DFT results

DFT (LDA) run on rhombohedral ordered CdS0.5Se0.5 (11-20) surface (space group No. 160), 4.3 Å thick film (remark: doubtful: it includes the strain energy of another functional's geometry) finished: surface energy = 0.38 J/m²
rigid-ion Morse (force field) run on tetragonal ordered Ge0.5Si0.5O2 (100) surface (space group No. 113), 8.6 Å thick film finished: surface energy = 1.86 J/m²
MACE-MPA-0 (machine-learned potential) run on TaMoN (space group P4/nmm), (100) surface, 6.2 Å film finished: surface energy = 2.62 J/m²
CHGNet 0.3.0 (machine-learned potential) run on Ga2AlSbAs2 (space group Imm2), (010) surface, 6.3 Å film finished: surface energy = 0.29 J/m²
PET-OMat-S (machine-learned potential) run on orthorhombic MoWNbC3 (010) surface (space group No. 38), 4.4 Å thick film finished: surface energy = 3.16 J/m²
PET-OMat-S (machine-learned potential) run on hexagonal ReB2 (10-10) surface, 10.1 Å thick film finished: surface energy = 3.13 J/m²
DFT-PBEsol run on rhombohedral ordered Ga0.8Al0.2P0.4As0.6 (11-20) surface (space group No. 160), 5.9 Å thick film finished: surface energy = 0.81 J/m²
DFT-PBE run on orthorhombic Zr3ScSi4 (100) surface (space group No. 44), 5.7 Å thick film finished: surface energy = 2.14 J/m²
DFT-PBEsol run on orthorhombic WTa (010) surface (space group No. 65), 13.9 Å thick film (remark: doubtful: it includes the strain energy of another functional's geometry) finished: surface energy = 3.00 J/m²
DFT-PBEsol run on rhombohedral AlTa (10-10) surface (space group No. 166), 6.8 Å thick film (remark: doubtful: it includes the strain energy of another functional's geometry) finished: surface energy = 2.05 J/m²
DFT-PBE run on L12 PtFe3 (111) surface (space group No. 221), 8.6 Å thick film finished: surface energy = 1.92 J/m²
r²SCAN+rVV10 run on cubic CdO (001) surface (space group No. 225), 18.8 Å thick film finished: surface energy = 0.98 J/m² [expt.: CdO (Fm-3m): mean surface energy = 0.5 J/m² (rough surface enthalpy from heat of dissolution of powder, heat of solution calorimetry)]
MACE-MPA-0 (machine-learned potential) run on trigonal In2AuNi2 (11-20) surface (space group No. 156), 6.4 Å thick film finished: surface energy = 0.92 J/m²
PET-MAD-S 1.6 (machine-learned potential) run on monoclinic ordered Mg0.25Zn0.75S0.75Se0.25 (010) surface (space group No. 8), 3.9 Å thick film finished: surface energy = 0.42 J/m²
WC run on rutile TiO2 (100) surface, 9.2 Å thick film (remark: doubtful: it includes the strain energy of another functional's geometry) finished: surface energy = 0.81 J/m² [expt.: TiO2 (rutile, P42/mnm): mean surface energy = 2.2 J/m² (surface enthalpy)]
DFT (LDA) run on Heusler TiFe2Sn (space group Fm-3m), (110) surface, 6.3 Å film (remark: doubtful: it includes the strain energy of another functional's geometry) finished: surface energy = 2.46 J/m²